First-principles data

quadruple perovskite calcium copper titanate | r2SCAN+DMFT at 600 K | magnetic-ion character at the poorer band edge in DMFT, set to 0 if gapless or if a wide band determines the gap 39 %